We ran optB88-vdW//r2SCAN+rVV10 on the reaction [C2H3O2]* + TiCl4 → Cl* + [C2H3O2]TiCl3* at a full inhibitor layer of acetic acid (bound by AcOH → C2H3O2* + ½ H2; 5.6 per nm²) on clean (100) surface of TiN (simulation cell cross-section 1.78 nm²) (remark: not checked against measurements; an unconfirmed saddle) and found that its transition-state energy (relative to the separated reactants) is -0.22 eV.
When the reaction [C2H3O2]* + Ru(tmm)(CO)3 → [C2H3O2]Ru(tmm)(CO)2* + CO (Ru(tmm)(CO)3 = tricarbonyl(trimethylenemethane)ruthenium) at a full inhibitor layer of acetic acid (bound by AcOH + NH2* → C2H3O2* + NH3; 4.3 per nm²) on amorphous Si3N4 with 4.3 NH2 and 4.3 NH per nm² (1.16 nm² cell) is calculated with r2SCAN+rVV10 (remark: not checked against measurements; an unconfirmed saddle; its edge-sharing tetrahedra may be unusually reactive; one patch of a glass that a learned potential made; the slab has a lower form), the transition-state energy (relative to the separated reactants) is 1.32 eV and the activation barrier (from the adsorbed state) is 1.97 eV.